crystal	symmetry	system	method	remark	result	expt.
YSc<sub>2</sub>BN<sub>4</sub>	I4/mmm, no. 139	-	DFT (r2SCAN)	doubtful: the gap is so narrow that the bands may be crossed or inverted	theoretical band gap 0.1 eV	-
Al<sub>5</sub>PAs<sub>4</sub>	I-4, no. 82	-	PET-OMat-S+D3(BJ) (machine-learned potential)	without LO-TO splitting	top zone-centre optical mode 416 1/cm	-
argutite (GeO<sub>2</sub>)	-	at 4 GPa	DFT-LDA	-	theoretical E<sub>g</sub>^dir 2.066 eV	GeO2 (rutile, P42/mnm) at ambient pressure: optical gap = 5.35 eV (direct-allowed transition)
CdZnMn<sub>4</sub>O<sub>8</sub>	F222, no. 22	biaxial ε<sub>∥</sub> = -1.5%, (001) plane	LDA+U	-	magnetic moment 0.0 μB/atom	-
Mo<sub>4</sub>S<sub>5</sub>Se<sub>3</sub>	P3m1, no. 156	-	PBE+D3(BJ)	-	lattice constant a 3.195 angstrom; c-axis length 24.63 angstrom; density 5.957 g/cm^3; mean nearest-neighbour distance 2.443 angstrom	-
C2Ge3Si3	Cm	-	DFT (PBEsol)	-	mean distance d<sub>avg</sub> of the 4 nearest atoms from the C site 1.908 angstrom	-
Pb<sub>2</sub>RuZrO<sub>6</sub>	I4/m, no. 87	-	DFT (PBEsol)	-	mean atomic volume 13 Å3/atom	-
Zr<sub>2</sub>N<sub>2</sub>O	P2<sub>1</sub>/m, no. 11	biaxial ε<sub>∥</sub> = -3%, (001) plane	DFT (PBE)	-	E(ε) − E(0) 29.42 meV/atom; mean in-plane stress (negative in compression) -12.20 GPa	-
WMoO<sub>6</sub>	P4mm, no. 99	-	MACE-MPA-0 (machine-learned potential)	without LO-TO splitting	top zone-centre optical mode 964 1/cm	-
BaSrAs<sub>4</sub>O<sub>12</sub>	P2/m, no. 10	-	PBE0@PBE	-	theoretical E<sub>g</sub>^dir 6.074 eV	-
MgCd4ZnTe6	Cm	-	PET-MAD-S 1.6+D3(BJ) (machine-learned potential)	-	K<sub>0</sub> 41 GPa	-
FeBr<sub>3</sub>	R-3, no. 148	biaxial ε<sub>∥</sub> = +2.4%, (0001) plane	rVV10	-	lattice strain Δd/d<sub>0</sub> of the (0001) planes -1.246 %	-
Au<sub>3</sub>Cu<sub>3</sub>Sn<sub>2</sub>	P-6m2, no. 187	biaxial ε<sub>∥</sub> = +1%, (0001) plane	DFT (r2SCAN)	-	mean atomic volume 17 Å3/atom	-
cubic perovskite SrHfO<sub>3</sub>	-	at 5 GPa	DFT (PBE)	-	mean atomic volume 14 Å3/atom	-
Ge<sub>13</sub>Si<sub>3</sub>	Cm, no. 8	-1.5% axial strain along [010] at fixed cross-section	PET-OMAD-S (machine-learned potential)	-	E(ε) − E(0) 2.129 meV/atom; tension-positive uniaxial stress -2.052 GPa	-
HfSi<sub>4</sub>C<sub>5</sub>	Cm, no. 8	-	DFT (PBE)	-	mean distance d<sub>avg</sub> of the 4 nearest atoms from the Hf site 2.142 angstrom	-
InN	-	-	PBEsol+D3	-	K<sub>0</sub> 142 GPa	bulk modulus = 144 GPa (wurtzite, X-ray diffraction)
NaGe2	P-3m1	-	WC	-	elastic-constant Debye temperature T<sub>D</sub> 234.1 K	-
Sr3Ti2SnO9	P4/mmm	+2.4% uniaxial strain along [100]	DFT (PBE)	doubtful	m<sub>h</sub>* (harmonic average over directions) 1.211 mₑ	-
In3AlAs4	Cm	Cm order with 46% unlike pairs	DFT (r2SCAN)	-	theoretical band gap 0.7 eV	-
Ga<sub>4</sub>Al<sub>4</sub>N<sub>7</sub>Sb	Pm, no. 6	-	DFT (PBEsol)	-	theoretical band gap 0.0 eV	-
TiSi3C4	P-4m2	-	GFN1-xTB (tight binding)	-	lowest zone-centre optic mode frequency (negative when imaginary) 152.1 1/cm	-
Mn<sub>6</sub>PtAl<sub>2</sub>	P-62m, no. 189	-	PET-OMat-S (machine-learned potential)	-	enthalpy of formation -0.1 eV per atom	-
ZnGeTe<sub>2</sub>	P4/mmm, no. 123	-	DFT (PBE)	-	enthalpy of formation -0.1 eV per atom	-
Li<sub>3</sub>Cu<sub>3</sub>PAs	P3m1, no. 156	-	PET-OMat-S (machine-learned potential)	-	single-crystal elastic constant C11 122.6 GPa; single-crystal elastic constant C12 64.78 GPa; single-crystal elastic constant C13 18.30 GPa; single-crystal elastic constant C33 126.8 GPa; single-crystal elastic constant C44 -24.18 GPa	-
TiNbCN	P4/mmm, no. 123	-	LDA+SOC	-	near-Fermi-level density of states (DOS, window half-width ≈ 0.2 eV) 0.363 states/eV per atom; Fermi-surface average of v<sub>F</sub> 7.472 10⁵ m/s	-
WRu<sub>3</sub>	Pm-3m, no. 221	-	r2SCAN+rVV10	-	mean atomic volume 14 Å3/atom	-
Al2AsSb	R3m	-	DFT (PBEsol)	-	m<sub>h</sub>* (harmonic average over directions) 0.191 mₑ; polycrystalline shear modulus in the Voigt-Reuss-Hill approximation 32.86 GPa; aggregate Young's modulus Y (VRH) 83.52 GPa; single-crystal elastic constant C11 109.4 GPa; single-crystal elastic constant C12 37.86 GPa	-
Na2HCl	R-3m	-	DFT (PBEsol)	-	single-crystal elastic constant C13 13.19 GPa; single-crystal elastic constant C33 44.26 GPa; single-crystal elastic constant C44 16.03 GPa; Poisson's ratio from the Hill-averaged bulk and shear moduli 0.251; polycrystalline longitudinal elastic wave velocity v<sub>l</sub> 4.744 km/s; v<sub>t</sub> (polycrystal) 2.735 km/s	-
HfSSe	R3m, no. 160	[1-100] axis strained uniaxially by +1.2%	HSE06@PBE	-	theoretical E<sub>g</sub>^dir 1.874 eV	-
Mg<sub>2</sub>CdZnO<sub>4</sub>	Pm, no. 6	-	GW (G0W0@PBE)	-	theoretical E<sub>g</sub>^dir 2.410 eV	-
RbIF<sub>2</sub>	R-3m, no. 166	-	SevenNet-0 (machine-learned potential)	-	single-crystal elastic constant C11 15.07 GPa; single-crystal elastic constant C12 18.00 GPa; single-crystal elastic constant C13 16.72 GPa; single-crystal elastic constant C33 84.76 GPa; single-crystal elastic constant C44 3.70 GPa	-